DFT results

Crystal & Space group & Method & Remark & Result \\
\hline
hexagonal NaSnP & No. 186 & r2SCAN+rVV10 & - & maximum phonon frequency 326 cm⁻¹; phonon band centre 166 cm⁻¹; Debye temp. (from avg. phonon frequency) 319 K; largest phonon DOS gap 70 cm⁻¹; zero-point energy (ZPE) 30.9 meV per atom; isochoric specific heat capacity (298 K) 0.405 J/(g K) \\
KBC4N4 & I41/a & r²SCAN & - & maximum phonon frequency 2301 cm⁻¹; phonon band centre 593 cm⁻¹; Debye temp. (from avg. phonon frequency) 1137 K; largest phonon DOS gap 1326 cm⁻¹; zero-point energy (ZPE) 110.3 meV per atom; isochoric specific heat capacity (298 K) 1.10 J/(g K) \\
C6H8BKN4 & Cmc21 & r2SCAN+rVV10 & - & maximum phonon frequency 3244 cm⁻¹; highest longitudinal-optic mode frequency at the Brillouin zone centre 3244 cm⁻¹; phonon band centre 1078 cm⁻¹; Debye temp. (from avg. phonon frequency) 2068 K; largest phonon DOS gap 948 cm⁻¹; zero-point energy (ZPE) 200.4 meV per atom \\
tetragonal IrTaO$_{4}$ & No. 109 & r²SCAN & - & maximum phonon frequency 845 cm⁻¹; phonon band centre 390 cm⁻¹; Debye temp. (from avg. phonon frequency) 748 K; largest phonon DOS gap 65 cm⁻¹; zero-point energy (ZPE) 72.5 meV per atom; isochoric specific heat capacity (298 K) 0.250 J/(g K) \\
tetragonal Er$_{2}$Be$_{2}$GeO$_{7}$ & No. 113 & r²SCAN & - & maximum phonon frequency 1038 cm⁻¹; highest longitudinal-optic mode frequency at the Brillouin zone centre 1030 cm⁻¹; phonon band centre 449 cm⁻¹; Debye temp. (from avg. phonon frequency) 862 K; largest phonon DOS gap 54 cm⁻¹; zero-point energy (ZPE) 83.5 meV per atom \\
orthorhombic ZnNiSnO$_{4}$ & No. 74 & r2SCAN+U & - & maximum phonon frequency 666 cm⁻¹; highest longitudinal-optic mode frequency at the Brillouin zone centre 666 cm⁻¹; phonon band centre 353 cm⁻¹; Debye temp. (from avg. phonon frequency) 677 K; largest phonon DOS gap 0 cm⁻¹; zero-point energy (ZPE) 65.6 meV per atom \\
rhombohedral Cu$_{3}$TaTe$_{3}$S & No. 160 & r2SCAN+rVV10 & - & maximum phonon frequency 404 cm⁻¹; highest longitudinal-optic mode frequency at the Brillouin zone centre 404 cm⁻¹; phonon band centre 150 cm⁻¹; Debye temp. (from avg. phonon frequency) 289 K; largest phonon DOS gap 137 cm⁻¹; zero-point energy (ZPE) 28.0 meV per atom \\
rhombohedral Sb$_{8}$Te$_{9}$ & No. 166 & r2SCAN+rVV10 & may be too low, without LO-TO splitting & maximum phonon frequency 179 cm⁻¹ \\
rhombohedral Ti$_{2}$Fe$_{3}$Sb$_{2}$ & No. 160 & r²SCAN & may be too low, without LO-TO splitting & maximum phonon frequency 290 cm⁻¹ \\
tetragonal LaTeCl & No. 129 & r2SCAN+rVV10 & - & maximum phonon frequency 256 cm⁻¹; highest longitudinal-optic mode frequency at the Brillouin zone centre 247 cm⁻¹; phonon band centre 128 cm⁻¹; Debye temp. (from avg. phonon frequency) 245 K; largest phonon DOS gap 0 cm⁻¹; zero-point energy (ZPE) 23.7 meV per atom \\
orthorhombic Sr$_{4}$V$_{3}$O$_{10}$ & No. 71 & r2SCAN+U & has imaginary modes; may be too low, without LO-TO splitting & maximum phonon frequency 659 cm⁻¹ \\
rhombohedral La$_{2}$GeI$_{2}$ & No. 166 & r2SCAN+rVV10 & - & maximum phonon frequency 194 cm⁻¹; highest longitudinal-optic mode frequency at the Brillouin zone centre 194 cm⁻¹; phonon band centre 99 cm⁻¹; Debye temp. (from avg. phonon frequency) 190 K; largest phonon DOS gap 0 cm⁻¹; zero-point energy (ZPE) 18.4 meV per atom \\
wurtzite-stannite Cu$_{2}$HgSiSe$_{4}$ & - & r²SCAN & - & maximum phonon frequency 418 cm⁻¹; highest longitudinal-optic mode frequency at the Brillouin zone centre 417 cm⁻¹; phonon band centre 158 cm⁻¹; Debye temp. (from avg. phonon frequency) 303 K; largest phonon DOS gap 163 cm⁻¹; zero-point energy (ZPE) 29.4 meV per atom \\
RbLuSe2 & R-3m & r2SCAN+rVV10 & - & maximum phonon frequency 204 cm⁻¹; highest longitudinal-optic mode frequency at the Brillouin zone centre 204 cm⁻¹; phonon band centre 115 cm⁻¹; Debye temp. (from avg. phonon frequency) 220 K; largest phonon DOS gap 0 cm⁻¹; zero-point energy (ZPE) 21.3 meV per atom \\
VS3O9 & Cc & r2SCAN+U & - & maximum phonon frequency 1383 cm⁻¹; highest longitudinal-optic mode frequency at the Brillouin zone centre 1378 cm⁻¹; phonon band centre 491 cm⁻¹; Debye temp. (from avg. phonon frequency) 942 K; largest phonon DOS gap 235 cm⁻¹; zero-point energy (ZPE) 91.3 meV per atom \\
double perovskite Sr$_{2}$CoNbO$_{6}$ & No. 225 & r2SCAN+U & - & maximum phonon frequency 847 cm⁻¹; phonon band centre 347 cm⁻¹; Debye temp. (from avg. phonon frequency) 666 K; largest phonon DOS gap 100 cm⁻¹; zero-point energy (ZPE) 64.6 meV per atom; isochoric specific heat capacity (298 K) 0.457 J/(g K) \\